MnTaN$_2$ in P-6m2
functional: GGA-PBE
remark: not the ground state
V/N: 10.0 Å3/atom

titania (TiO$_2$) in Pnma
functional: r²SCAN
remark: doubtful: it includes the strain energy of another functional's geometry
ΔH$_f$: -3.29 eV/atom
experiment: TiO2 (phase not stated): formation enthalpy -944.7 kJ/mol, or -3.264 eV/atom (298 K)

VCo$_2$NiSi$_2$ in Pmc2$_1$, under biaxial strain of +2.4% in the (001) plane
functional: GGA-PBE
V/N: 12.0 Å3/atom

ScPt2In3 in R3m
functional: WC
ΔH$_f$: -0.64 eV/atom

Pd4Au3Ag2In3 in P-3m1, at 6 GPa
functional: GGA-PBEsol
V/N: 16.2 Å3/atom

germanium monosulfide (GeS) in Cmcm
functional: SevenNet-0 (machine-learned potential)
remark: doubtful: it includes the strain energy of another functional's geometry
ΔH$_f$: -0.23 eV/atom
experiment: GeS (orthorhombic, Pnma): formation enthalpy -69 kJ/mol, or -0.358 eV/atom

B13C2 in R-3m, at 8 GPa
functional: PET-OMAD-S (machine-learned potential)
V/N: 7.1 Å3/atom

MgAl$_2$S$_2$Se$_2$ in R-3m, under biaxial strain of -1.6% in the (0001) plane
functional: PBE+D3(BJ)
electron band mass: 0.43 m₀